Calculated properties

Crystal	Space group	System	Functional	Remark	Result
low-density amorphous InGaZnO<sub>4</sub> (5.24 g/cm³)	-	Ga atom (neighbours O at 1.85, 1.87, 1.96 and 2.11 Å; H at 1.61 Å; nearest metal Ga at 2.72 Å; 1.61 Å from the defect) at interstitial H (charge -1; as H on metal; nearest metals Ga at 1.6 Å, Ga at 1.8 Å, Ga at 2.6 Å, Zn at 2.7 Å and Zn at 3.4 Å)	LAK ΔSCF on r2SCAN geometries	not checked against measurements; a learned potential made the glass; usually not the lowest form at this charge; without the cell's charged background, about 0.2 eV higher per unit of positive charge	Ga 2p core-level shift (CLS) from the mean Ga binding energy in the pristine film -0.22 eV
alpha-quartz SiO<sub>2</sub>	P3<sub>2</sub>21	complex of silicon-site germanium and oxygen-site nitrogen, charge 0, C1 symmetry, atom: the defect's N, with 1 Si and 1 Ge as neighbours	r²SCAN	-	Si–N–Ge bond angle 129 deg